hybrid DFT (HSE06) predicts that a V_O carrying 2 extra H atoms near the amorphous SiO2/orthorhombic Hf0.5Zr0.5O2(100) interface (d_int = 5.7 Å (in a-SiO2, from interface #1)) (remark: one site in one model; shallow levels aren't counted; the passivant doesn't stay bonded at the defect; includes a wider rearrangement of the stack) has a thermodynamically stable charge state at EF = E_VBM of orthorhombic Hf0.5Zr0.5O2 of 4 e and a favoured charge state with the Fermi level at the conduction band edge of orthorhombic Hf0.5Zr0.5O2 of 0.00 e.

HISS predicts that the oxygen-vacancy–hydrogen complex near the interface of o-Hf0.5Zr0.5O2(100) grown on a-Al2O3 (d_int = 0.0 Å (in a-Al2O3, from interface #1)) (remark: one site in one model; shallow levels aren't counted; the passivant doesn't stay bonded at the defect; its depth differs with its charge) has a thermodynamically stable charge state at EF = E_VBM of orthorhombic Hf0.5Zr0.5O2 of 3 e and a favoured charge state with the Fermi level at the conduction band edge of orthorhombic Hf0.5Zr0.5O2 of -1 e.